[PBEsol] hexagonal Pt6 Si6 Ti1 [P6/mmm, No. 191], P = 10 GPa: magnetization M = 0.03 Bohr magnetons per atom
[PBEsol] TiCr2Ge6 [C222], -4.5% biaxial strain in the (001) plane, other dimensions held: magnetization M = 0.21 Bohr magnetons per atom
[r2SCAN] orthorhombic Ag1 Na1 Ni1 O2 [Cmc2_1, No. 36]: magnetization M = 0.00 Bohr magnetons per atom
[revPBE] cubic Cl6 Cs2 Pb1 V1 [Fm-3m, No. 225], same cell size and shape as Cs2VPbBr6: magnetization M = 0.30 Bohr magnetons per atom